DFT results

InGaTe2 (I222, orthorhombic), at p = 3 GPa | r2SCAN | longest Ga bond length in the first coordination shell: 3.505 Å | volume strain ε_V: -9.498 %
GaAlN2 (Pmc21, orthorhombic), [010] axis strained uniaxially by -1% | PBEsol | longest Ga bond length in the first coordination shell: 1.959 Å | average Poisson strain: 0.250 %
Ga4Al2SbPAs4 (C2), +2% biaxial strain in the (001) plane | PBEsol | longest Ga bond length in the first coordination shell: 2.600 Å | (001) out-of-plane strain: -1.913 %
GaAlSb2 (Pm, monoclinic), [010] axis strained uniaxially by +1.6% | PBEsol | longest Ga bond length in the first coordination shell: 2.673 Å | average Poisson strain: -0.410 %
In3Ga2Sb5 (Cm, monoclinic), [100] axis strained uniaxially by -1.2% | r2SCAN | longest Ga bond length in the first coordination shell: 2.701 Å
Ca5Ga2As6 (Pbam, orthorhombic), at p = 1 GPa | r2SCAN | longest Ga bond length in the first coordination shell: 2.671 Å | volume strain ε_V: -1.787 %
CuGaO2 (Cmc21, orthorhombic), [001] axis strained uniaxially by +0.8% | rev-vdW-DF2 | longest Ga bond length in the first coordination shell: 1.989 Å | average Poisson strain: -0.219 %
Ga2AlSb3 (Imm2, orthorhombic), under biaxial strain of +3.6% in the (001) plane | PBE | longest Ga bond length in the first coordination shell: 2.732 Å | (001) out-of-plane strain: -3.210 %
Ga5AlAs6 (Cm), +0.5% biaxial strain in the (001) plane | r2SCAN | longest Ga bond length in the first coordination shell: 2.471 Å | (001) out-of-plane strain: -0.344 %
Y3GaO6 (Cmc21, orthorhombic), [001] axis strained uniaxially by +1% | PBEsol | longest Ga bond length in the first coordination shell: 1.878 Å | average Poisson strain: -0.265 %
Sc2GaN3 (Immm, orthorhombic) | PBEsol | longest Ga bond length in the first coordination shell: 2.233 Å
InGaO3 (Cm), -1.5% biaxial strain in the (100) plane | PBE | longest Ga bond length in the first coordination shell: 2.153 Å | (100) out-of-plane strain: 2.631 %